First-principles data

According to RPBE//rev-vdW-DF2, the reaction Ru(tmm)(CO)3* → Ru(CO)3* + tmm* on Ru(0001) precovered with 10.1 H per nm² (1.59 nm² cell, tmm: trimethylenemethane) (remark: the search may have missed a lower arrangement of the layer; DFT didn't follow the whole path) has a saddle-point energy with respect to the gaseous reactant of 0.33 eV.
At the r2SCAN+rVV10//rev-vdW-DF2 level, the dissociation of adsorbed BH3 into adsorbed BH2 and H on Cl-precovered Rh(111) (7.0 Cl atoms per nm²) (1.01 nm² cell) (remark: the same calculation in rev-vdW-DF2 missed its lab check on clean surfaces' barriers; any barrier to entering the layer is left out; the slab's lower magnetic state isn't used) shows a saddle-point energy with respect to the gaseous reactant of -1.58 eV.
According to RPBE//rev-vdW-DF2, the Al(CH3)Br2* fragmentation step giving AlBr2* + CH3* on an Mo(110) slab (remark: a lower path, on which other bonds change too, may exist; only an estimate, as no saddle converged; a reactant or product has no intact minimum) has a saddle-point energy with respect to the gaseous reactant of 0.74 eV.
At the RPBE//rev-vdW-DF2 level, the conversion of the SiCl3OC(CH3)(CHC(CH3)(O)) adsorbate to acetylacetonate and SiCl3 adspecies at the Si-terminated (011) face of IrSi (Miller indices for a unit cell with b < a < c) (acac: acetylacetonate) shows a saddle-point energy with respect to the gaseous reactant of 1.52 eV.
According to RPBE//rev-vdW-DF2, the reaction Ti(N(CH3)2)2Cl2* → Ti(N(CH3)2)Cl2* + N(CH3)2* on Si-terminated C54-TiSi2(111) has a saddle-point energy with respect to the gaseous reactant of 0.39 eV.
At the RPBE//rev-vdW-DF2 level, the reaction SiHCl3* → SiCl3* + H* on Si-terminated NiSi2(111) shows a saddle-point energy with respect to the gaseous reactant of 0.90 eV.
At the optB88-vdW//rev-vdW-DF2 level, Si3H8(a) → SiH3SiHSiH3(a) + H(a) on the (110) face of CsCl-prototype RuSi terminated by both Ru and Si (remark: the same calculation in rev-vdW-DF2 missed its lab check; the surface itself rearranges; it probably has a faster way to split) shows a saddle-point energy with respect to the gaseous reactant of -2.88 eV.
At the r2SCAN+rVV10//rev-vdW-DF2 level, the reaction IrCp(CO)2* → Ir(CO)2* + (Cp)* on Ir(211) (remark: the same calculation in rev-vdW-DF2 missed its lab check; the barrier may be too low, as DFT didn't follow the whole path; it probably has a faster way to split; an earlier saddle may be higher; the top lies below the separated reactants or products) shows a saddle-point energy with respect to the gaseous reactant of -5.56 eV.